{"compound": "La3Si2", "space_group": "P4/mbm", "system": "-2.4% biaxial strain in the (001) plane, other dimensions held", "method": "DFT (r2SCAN)", "density of electronic states g(E) within roughly 0.2 eV on either side of the Fermi level [states/eV per atom]": 0.989, "strain-induced change in total energy [meV per atom]": 16.34, "mean in-plane normal stress in the tension-positive convention [GPa]": -3.980}
{"compound": "TaO₂F (tantalum dioxide fluoride)", "space_group": "P4₂/mmc, No. 131", "system": "-2.4% (100) biaxial strain, out-of-plane dimension fixed", "method": "DFT-PBEsol", "mean nearest-neighbour distance [Å]": 1.916, "shortest Ta nearest-neighbour distance [Å]": 1.883, "distance from Ta to its farthest first-shell neighbor [Å]": 1.973}
{"compound": "YLuAl₂O₆", "space_group": "I4̄2m, No. 121", "system": "using the LaLuAl₂O₆ cell parameters", "method": "DFT-PBE", "calculated lowest direct band-gap energy E_dir [eV]": 3.732}
{"compound": "WMoO₆", "space_group": "Pmm2, No. 25", "system": "-4.5% (001) biaxial strain", "method": "DFT-PBEsol", "remark": "doubtful", "strain-induced change in total energy [meV per atom]": 72.40}
{"compound": "Sc₂GaAlO₆", "space_group": "R3, No. 146", "method": "DFT (r2SCAN)", "volume [Å³/atom]": 10.4}
{"compound": "K₃BaSe₂I", "space_group": "P4/mmm, No. 123", "method": "DFT-PBEsol", "remark": "doubtful", "long-wavelength index of refraction (isotropic average)": 1.993}
{"compound": "hexagonal tungsten mononitride", "space_group": "P6̄m2, No. 187", "system": "using the WC cell parameters", "method": "DFT-PBE", "density of electronic states g(E) within roughly 0.2 eV on either side of the Fermi level [states/eV per atom]": 0.519, "avg. Fermi velocity v_F [10⁵ m/s]": 6.855, "ħω_p (directional average) [eV]": 7.889, "in-plane Drude plasma frequency [eV]": 7.560, "c-axis unscreened plasma energy [eV]": 8.510, "(ρλ)_avg over directions [10⁻¹⁶ Ω m²]": 5.637}
{"compound": "LiMg₂Pt", "space_group": "Fm3̄m, No. 225", "method": "DFT-PBE", "ΔE_f [eV/atom]": -0.62}
{"compound": "HfZrTi2Si8", "space_group": "Cm", "system": "at 2 GPa", "method": "DFT-PBE", "calculated E_gap [eV]": 0.00}
{"compound": "SrC2N2Se2", "space_group": "C2/c", "system": "-1.2% uniaxial strain along [001]", "method": "HSE06@PBE", "calculated lowest direct band-gap energy E_dir [eV]": 4.364}
{"compound": "W₃MoO₁₂", "space_group": "I4mm, No. 107", "system": "-1.2% (001) biaxial strain", "method": "DFT-PBEsol", "lattice strain perpendicular to the (001) planes [%]": 1.182}
{"compound": "TlYS₂", "space_group": "R3̄m, No. 166", "method": "hybrid DFT (HSE06)", "calculated lowest direct band-gap energy E_dir [eV]": 3.288}
{"compound": "Zr₃MoN₄", "space_group": "P6̄m2, No. 187", "method": "DFT (r2SCAN)", "density of electronic states g(E) within roughly 0.2 eV on either side of the Fermi level [states/eV per atom]": 0.514}
{"compound": "Ti4CrFe2Co", "space_group": "R3m", "method": "DFT-PBEsol", "remark": "doubtful: it includes the strain energy of another functional's geometry", "ΔE_f [eV/atom]": -0.34}
{"compound": "GeZrO₃", "space_group": "Pm3̄m, No. 221", "method": "DFT-PBEsol", "volume [Å³/atom]": 13.7}
{"compound": "SbFeO₃", "space_group": "R3c, No. 161", "system": "without spin polarization", "method": "DFT (LDA)", "calculated E_gap [eV]": 0.00}